compound	space group	system	theory	remark	result
monoclinic ZrO2	P21/c	Cl on O's site next to a vacancy of O, charge -2, spin 1/2, on the O site with 4 Zr at a mean 2.21 Å and the O site with 3 Zr at a mean 2.09 Å, about C1 symmetry, nucleus: Zr with 5 O at 2.13 to 2.45 Å and 1 Cl at 2.41 Å, 3.19 Å from the atom with the most spin	PBEsol on HSE06 geometries	-	net spin on the atom (in its Voronoi cell) 0.190 electrons
single Co adatom at a B-type step on Co(0001)	-	-	transition-state theory on r²SCAN+rVV10 with RPBE's prefactor	this method missed its lab check on barriers; only a scale, as the barrier is under 3 kT	rate per path of hopping on the terrace (25 °C) 6.6e+11 s⁻¹; rate per path of hopping on the terrace (100 °C) 8.7e+11 s⁻¹; rate per path of hopping on the terrace (250 °C) 1.2e+12 s⁻¹; rate per path of hopping on the terrace (400 °C) 1.4e+12 s⁻¹
gas-phase reaction GaH2(OiPr) → GaH2(OH) + propene	-	-	transition-state theory on CCSD(T)//PBE0-D3(BJ)	not checked against measurements	log10 of the high-pressure rate constant in s⁻¹ (200 °C) -15.3; log10 of the high-pressure rate constant in s⁻¹ (300 °C) -10.2; log10 of the high-pressure rate constant in s⁻¹ (400 °C) -6.5
InGaZnO$_{4}$ (amorphous)	-	In atom (bonded to 5 O; 3.41 Å from the defect) at interstitial H (charge +1; as a hydroxyl; nearest metals In at 2.6 Å, In at 2.6 Å, In at 2.8 Å, Ga at 3.3 Å and In at 3.3 Å)	r2SCAN	such values missed their lab check, which had only other elements; a learned potential made the glass	quadrupole coupling C_Q of ¹¹⁵In -131 MHz; field-gradient asymmetry η 0.13
single gas-phase pair of neutral Al and Te atoms	-	lowest state identified, spin-unrestricted SCF	scalar-relativistic r²SCAN	-	expectation value of S² (0.5 Å apart) 0.98; expectation value of S² (0.6 Å apart) 0.76; expectation value of S² (0.7 Å apart) 0.75; expectation value of S² (0.8 Å apart) 0.75; expectation value of S² (0.9 Å apart) 0.75; expectation value of S² (1 Å apart) 0.75
clean RuAl(110)	-	Cl atom (bonded to Ta, and to Ru of the surface; one of 4 alike) of intact adsorbed TaCl5, adsorption density 1.00 nm⁻²	RPBE ΔSCF on r²SCAN+rVV10 geometries	not checked against measurements; at best metastable, as a reacted form is lower	core-level Cl 2p3/2 binding-energy shift (relative to Cl bonded to Ta in gaseous TaCl5, 2.32 Å from its heavy neighbour, after adding the adsorbate-free surface's work function) -2.06 eV
gas-phase reaction ZnEt2 + NH3 → ZnEt(NH2) + C2H6	-	-	PBE0-D3(BJ)	not checked against measurements; the barrier from the reactants' complex may be much higher	activation enthalpy at 298 K (one step, from separated reactants) 95.2 kJ/mol; activation entropy at 298 K and 1 bar (one step, from separated reactants) -143 J/(mol K)
single gas-phase pair of neutral Sc and Hg atoms	-	lowest-energy state found, with respect to the isolated atoms	scalar-relativistic PBE0	not checked against measurements	interaction energy (0.7 Å apart) 729.3 eV; interaction energy (0.8 Å apart) 433.0 eV; interaction energy (0.9 Å apart) 267.5 eV; interaction energy (1 Å apart) 170.7 eV; interaction energy (1.1 Å apart) 111.5 eV; interaction energy (1.2 Å apart) 74.13 eV
single gas-phase pair of neutral B and Al atoms	-	sign convention: + for a positive Al end, state: lowest found	scalar-relativistic r²SCAN	-	dipole moment (1.3 Å apart) 0.71 D; dipole moment (1.4 Å apart) 0.84 D; dipole moment (1.5 Å apart) 0.99 D; dipole moment (1.6 Å apart) 1.12 D; dipole moment (1.8 Å apart) 1.35 D
the reaction Rh(cod)(Cp)* → Rh(cyclo[CCHCHCHCH])(cod)* + H* on Rh(211)	-	cod: 1,5-cyclooctadiene	rev-vdW-DF2	-	C-H distance in the transition state (breaking bond) 1.57 Å; magnitude of the transition state's imaginary frequency (rigid slab) 788 cm-1; net Bader charge on the adsorbate in the transition state -0.34 e; zero-point correction to the forward barrier -0.16 eV
Al(CH$_{3}$CH(CH$_{2}$)CH$_{3}$)* + H* → Al* + CH$_{3}$CH(CH$_{3}$)CH$_{3}$* on Al/Co-terminated CoAl(110)	-	-	harmonic transition-state theory on rev-vdW-DF2	this method missed its lab check on barriers	log10 of the forward rate constant in s⁻¹ (200 °C, per site at unit coverages) -7.1; log10 of the forward rate constant in s⁻¹ (300 °C, per site at unit coverages) -3.6; log10 of the forward rate constant in s⁻¹ (400 °C, per site at unit coverages) -1.2; log10 of the backward rate constant in s⁻¹ (300 °C, per site at unit coverages) 3.4
H interstitial in an amorphous Ga-Zn mixed oxide (Ga:Zn = 5:1 by moles of metal)	-	averaged across sites	HSE06 + transition-state theory with r²SCAN prefactors	a learned potential made the glass; not checked against measurements	log10 of the lowest-barrier hop's rate per second (charge -1, H moves among the metals, at 100 °C) 2.3; log10 of the lowest-barrier hop's rate per second (charge -1, H moves among the metals, at 250 °C) 5.4; log10 of the lowest-barrier hop's rate per second (charge -1, H moves among the metals, at 400 °C) 7.1
C_Ta defect 0.8 Å beneath the Si-terminated (10$\bar{1}$2) surface of TaSi$_{2}$	-	C moves off-site on relaxation	rev-vdW-DF2	this method missed its lab check on pure metals; metastable, as a structure with a displaced host atom lies over 1 eV lower; reference state: a host atom moved far off its site; reference state: metastable, as the impurity lies lower away from the site	segregation energy (from the like site 4.2 Å deep, negative if this site is favored) -1.35 eV
Sn_Al defect in the topmost plane of the Al-terminated (110) surface of Al$_{3}$Ti	-	-	BEEF-vdW on rescaled rev-vdW-DF2 geometries	the same calculation in rev-vdW-DF2 missed its lab check on pure metals	substitution energy (Sn taken from solid α-Sn, Al returned to solid Al) -0.36 eV; segregation energy (from the like site 5.4 Å deep, negative if this site is favored) -0.94 eV
gas-phase reaction ZrEt4 → ZrEt3 + Et	-	-	CCSD(T)//PBE0-D3(BJ)	not checked against measurements	bond dissociation enthalpy at 298 K 292.8 kJ/mol
3C-SiC (F-43m) with B on 0.926% of the Si sites (4.5×10²⁰ cm⁻³)	-	periodic array of neutral dopants, at the undoped r2SCAN lattice, no spin-orbit coupling	TASK on r²SCAN geometries	not checked against measurements	Fermi level below the valence band edge (undoped host with as many holes in rigid bands) 0.068 eV; density of states at the Fermi level (undoped host with as many holes in rigid bands) 9.1e+21 per eV per cm³